First-principles data

r2SCAN shifted to the HSE06 gap gives cubic strontium hexafluoroarsenate (Pm-3m) an E_onset (direct absorption, α = 10/μm) of 8.81 eV, an α at 589 nm (direct transitions only) of 0.00 per μm and an ideal solar conversion efficiency of a 0.5 micron thick PV cell without phonon-assisted absorption of 0.0 %.

r2SCAN shifted to the HSE06 gap predicts that cubic PbHg3F8 (Pm-3m) has an E_onset (direct absorption, α = 10/μm) of 3.82 eV, an α at 589 nm (direct transitions only) of 0.00 per μm and an ideal solar conversion efficiency of a 0.5 micron thick PV cell without phonon-assisted absorption of 0.2 %.

r2SCAN+rVV10 shifted to the HSE06 gap gives tetragonal CsAuBrCl2 (I4/mmm) an E_onset (direct absorption, α = 10/μm) of 1.19 eV and an ideal solar conversion efficiency of a 0.5 micron thick PV cell without phonon-assisted absorption of 31.5 %.

r2SCAN shifted to the HSE06 gap predicts that K2Mg2(SO4)3 (P213) has an E_onset (direct absorption, α = 10/μm) of 9.84 eV, an α at 589 nm (direct transitions only) of 0.00 per μm and an ideal solar conversion efficiency of a 0.5 micron thick PV cell without phonon-assisted absorption of 0.0 %.

r2SCAN shifted to the HSE06 gap gives cubic Fr2NiH6 (Fm-3m) an E_onset (direct absorption, α = 10/μm) of 4.99 eV, an α at 589 nm (direct transitions only) of 0.00 per μm and an ideal solar conversion efficiency of a 0.5 micron thick PV cell without phonon-assisted absorption of 0.0 %.

r2SCAN shifted to the HSE06 gap gives cubic La3Y2Ga3O12 (Ia-3d) an E_onset (direct absorption, α = 10/μm) of 6.69 eV, an α at 589 nm (direct transitions only) of 0.00 per μm and an ideal solar conversion efficiency of a 0.5 micron thick PV cell without phonon-assisted absorption of 0.0 %.

r2SCAN+rVV10 shifted to the HSE06 gap predicts that tetragonal KI2 (I4/mmm) has an E_onset (direct absorption, α = 10/μm) of 2.09 eV and an ideal solar conversion efficiency of a 0.5 micron thick PV cell without phonon-assisted absorption of 19.6 %.

r2SCAN shifted to the HSE06 gap predicts that cubic barium indium tantalate (Fm-3m) has an E_onset (direct absorption, α = 10/μm) of 6.25 eV, an α at 589 nm (direct transitions only) of 0.00 per μm and an ideal solar conversion efficiency of a 0.5 micron thick PV cell without phonon-assisted absorption of 0.0 %.

r2SCAN shifted to the HSE06 gap predicts that cubic BYNO (Pn-3) has an E_onset (direct absorption, α = 10/μm) of 4.96 eV, an α at 589 nm (direct transitions only) of 0.00 per μm and an ideal solar conversion efficiency of a 0.5 micron thick PV cell without phonon-assisted absorption of 0.0 %.

r2SCAN+rVV10 shifted to the HSE06 gap predicts that cubic Fr2CaSnCl6 (Fm-3m) has an E_onset (direct absorption, α = 10/μm) of 4.69 eV, an α at 589 nm (direct transitions only) of 0.00 per μm and an ideal solar conversion efficiency of a 0.5 micron thick PV cell without phonon-assisted absorption of 0.0 %.

r2SCAN+rVV10 shifted to the HSE06 gap predicts that antifluorite rubidium telluride has an E_onset (direct absorption, α = 10/μm) of 3.53 eV, an α at 589 nm (direct transitions only) of 0.00 per μm and an ideal solar conversion efficiency of a 0.5 micron thick PV cell without phonon-assisted absorption of 4.8 %.

r2SCAN shifted to the HSE06 gap predicts that cubic Rb2KIrH6 (Fm-3m) has an E_onset (direct absorption, α = 10/μm) of 5.74 eV, an α at 589 nm (direct transitions only) of 0.00 per μm and an ideal solar conversion efficiency of a 0.5 micron thick PV cell without phonon-assisted absorption of 0.0 %.

r2SCAN shifted to the HSE06 gap predicts that cubic CsNa3Hg4F12 (Im-3) has an E_onset (direct absorption, α = 10/μm) of 5.11 eV, an α at 589 nm (direct transitions only) of 0.00 per μm and an ideal solar conversion efficiency of a 0.5 micron thick PV cell without phonon-assisted absorption of 0.1 %.

r2SCAN shifted to the HSE06 gap predicts that Ra2ZrTiO6 (Fm-3m) has an E_onset (direct absorption, α = 10/μm) of 4.28 eV, an α at 589 nm (direct transitions only) of 0.00 per μm and an ideal solar conversion efficiency of a 0.5 micron thick PV cell without phonon-assisted absorption of 0.1 %.

r2SCAN shifted to the HSE06 gap gives AgPdPtF6 (P42nm) an E_onset (direct absorption, α = 10/μm) of 1.28 eV and an ideal solar conversion efficiency of a 0.5 micron thick PV cell without phonon-assisted absorption of 32.7 %.

r2SCAN shifted to the HSE06 gap predicts that spinel MgRh2O4 has an E_onset (direct absorption, α = 10/μm) of 3.51 eV, an α at 589 nm (direct transitions only) of 0.00 per μm and an ideal solar conversion efficiency of a 0.5 micron thick PV cell without phonon-assisted absorption of 2.4 %.

r2SCAN shifted to the HSE06 gap gives tetragonal K2AgAuF6 (I4/mmm) an E_onset (direct absorption, α = 10/μm) of 1.16 eV and an ideal solar conversion efficiency of a 0.5 micron thick PV cell without phonon-assisted absorption of 27.0 %.

r2SCAN+U shifted to the HSE06 gap gives Rb2InMoF6 (Fm-3m) an E_onset (direct absorption, α = 10/μm) of 4.28 eV, an α at 589 nm (direct transitions only) of 0.00 per μm and an ideal solar conversion efficiency of a 0.5 micron thick PV cell without phonon-assisted absorption of 0.0 %.

r2SCAN shifted to the HSE06 gap predicts that cubic Cs2KTlF6 (Fm-3m) has an E_onset (direct absorption, α = 10/μm) of 6.84 eV, an α at 589 nm (direct transitions only) of 0.00 per μm and an ideal solar conversion efficiency of a 0.5 micron thick PV cell without phonon-assisted absorption of 0.0 %.

r2SCAN+rVV10 shifted to the HSE06 gap predicts that triclinic C18H8B2N4O4 (P-1) has an E_onset (direct absorption, α = 10/μm) of 1.48 eV and an ideal solar conversion efficiency of a 0.5 micron thick PV cell without phonon-assisted absorption of 18.3 %.

r2SCAN+rVV10 shifted to the HSE06 gap predicts that monoclinic Cm4Po3S4 (C2/m) has an E_onset (direct absorption, α = 10/μm) of 1.83 eV and an ideal solar conversion efficiency of a 0.5 micron thick PV cell without phonon-assisted absorption of 28.7 %.

r2SCAN+U shifted to the HSE06 gap gives cubic manganese(II) fluoride (Fm-3m) an E_onset (direct absorption, α = 10/μm) of 7.70 eV, an α at 589 nm (direct transitions only) of 0.00 per μm and an ideal solar conversion efficiency of a 0.5 micron thick PV cell without phonon-assisted absorption of 0.0 %.

r2SCAN+U shifted to the HSE06 gap predicts that elpasolite Cs2KCeF6 has an E_onset (direct absorption, α = 10/μm) of 5.32 eV, an α at 589 nm (direct transitions only) of 0.00 per μm and an ideal solar conversion efficiency of a 0.5 micron thick PV cell without phonon-assisted absorption of 0.0 %.

r2SCAN shifted to the HSE06 gap predicts that cubic magnesium sulfate (F-43m) has an E_onset (direct absorption, α = 10/μm) of 9.70 eV, an α at 589 nm (direct transitions only) of 0.00 per μm and an ideal solar conversion efficiency of a 0.5 micron thick PV cell without phonon-assisted absorption of 0.0 %.

r2SCAN shifted to the HSE06 gap predicts that cubic Cs2LiIr(CN)6 (Fm-3m) has an E_onset (direct absorption, α = 10/μm) of 7.11 eV, an α at 589 nm (direct transitions only) of 0.00 per μm and an ideal solar conversion efficiency of a 0.5 micron thick PV cell without phonon-assisted absorption of 0.0 %.

r2SCAN shifted to the HSE06 gap predicts that cubic AcGaO3 (Pm-3m) has an E_onset (direct absorption, α = 10/μm) of 6.99 eV, an α at 589 nm (direct transitions only) of 0.00 per μm and an ideal solar conversion efficiency of a 0.5 micron thick PV cell without phonon-assisted absorption of 0.0 %.

r2SCAN shifted to the HSE06 gap gives RuTa2(P2O7)3 (P21/c) an E_onset (direct absorption, α = 10/μm) of 1.43 eV and an ideal solar conversion efficiency of a 0.5 micron thick PV cell without phonon-assisted absorption of 20.2 %.

r2SCAN shifted to the HSE06 gap gives cubic Fr2NaAlH6 (Fm-3m) an E_onset (direct absorption, α = 10/μm) of 4.63 eV, an α at 589 nm (direct transitions only) of 0.00 per μm and an ideal solar conversion efficiency of a 0.5 micron thick PV cell without phonon-assisted absorption of 0.1 %.

r2SCAN+rVV10 shifted to the HSE06 gap predicts that orthorhombic KInSe (Cmcm) has an E_onset (direct absorption, α = 10/μm) of 0.74 eV and an ideal solar conversion efficiency of a 0.5 micron thick PV cell without phonon-assisted absorption of 17.6 %.

r2SCAN+rVV10 shifted to the HSE06 gap gives tetragonal Cs2PdI2Cl4 (I4/mmm) an E_onset (direct absorption, α = 10/μm) of 1.84 eV and an ideal solar conversion efficiency of a 0.5 micron thick PV cell without phonon-assisted absorption of 22.6 %.

r2SCAN shifted to the HSE06 gap gives rhombohedral YMg2Ti3S8 (R-3m) an E_onset (direct absorption, α = 10/μm) of 1.90 eV, an α at 589 nm (direct transitions only) of 43 per μm and an ideal solar conversion efficiency of a 0.5 micron thick PV cell without phonon-assisted absorption of 20.9 %.

r2SCAN shifted to the HSE06 gap gives cubic BaZr3O4F6 (Fm-3m) an E_onset (direct absorption, α = 10/μm) of 6.96 eV, an α at 589 nm (direct transitions only) of 0.00 per μm and an ideal solar conversion efficiency of a 0.5 micron thick PV cell without phonon-assisted absorption of 0.0 %.